Calculated properties

isolated Pd atom on free-standing monolayer octahedral (1T) PtSe2 with one Pt site vacant, landing site when arriving from above, periodic 47-atom sheet
functional: r²SCAN+rVV10
highest occupied eigenvalue aligned to the electrostatic vacuum potential on the atom's side: -5.21 eV
LUMO energy relative to the vacuum level on the atom's side: -4.54 eV

single Rh atom on free-standing monolayer 1H-WS2 with one S of the top layer substituted by O, landing site when arriving from above, periodic 81-atom sheet
functional: HSE06+rVV10 on r²SCAN+rVV10 geometries
highest occupied eigenvalue aligned to the electrostatic vacuum potential on the atom's side: -5.33 eV
LUMO energy relative to the vacuum level on the atom's side: -3.73 eV

one K atom on suspended single-layer 1H-MoSe2 with two adjacent Se2 double vacancies, each an empty column, adsorbed state, 77-atom supercell of the sheet
functional: r²SCAN+rVV10
highest occupied eigenvalue aligned to the electrostatic vacuum potential on the atom's side: -4.48 eV
LUMO energy relative to the vacuum level on the atom's side: -4.01 eV

Ag adatom on free-standing 1L 1H-MoSe2 with a MoSe6 nanopore (one Mo and all six Se bonded to it absent), adsorbed state, 74-atom supercell of the sheet
functional: HSE06+rVV10 on r²SCAN+rVV10 geometries
highest occupied eigenvalue aligned to the electrostatic vacuum potential on the atom's side: -5.58 eV
LUMO energy relative to the vacuum level on the atom's side: -5.18 eV

one Cu atom on free-standing monolayer 1T-SnS2 with one S vacancy in the upper face, where it lands from above, in a periodic sheet of 47 atoms
functional: HSE06+rVV10 on r²SCAN+rVV10 geometries
highest occupied eigenvalue aligned to the electrostatic vacuum potential on the atom's side: -6.00 eV
LUMO energy relative to the vacuum level on the atom's side: -5.29 eV

single Mo atom on free-standing monolayer 1H-WS2 with one S of the top layer substituted by O, landing site when arriving from above, periodic 81-atom sheet
functional: r²SCAN+rVV10
highest occupied eigenvalue aligned to the electrostatic vacuum potential on the atom's side: -4.83 eV
LUMO energy relative to the vacuum level on the atom's side: -3.78 eV

single strontium adatom on suspended monolayer SnS2 (1T polytype) without defects, adsorbed state, 48-atom supercell of the sheet
functional: r²SCAN+rVV10
highest occupied eigenvalue aligned to the electrostatic vacuum potential on the atom's side: -4.77 eV
LUMO energy relative to the vacuum level on the atom's side: -3.94 eV

single calcium adatom on suspended monolayer HfSe2 (1T polytype) without defects, adsorbed state, 48-atom supercell of the sheet
functional: r²SCAN+rVV10
remark: the spin state depends on the k-mesh
highest occupied eigenvalue aligned to the electrostatic vacuum potential on the atom's side: -3.98 eV
LUMO energy relative to the vacuum level on the atom's side: -3.90 eV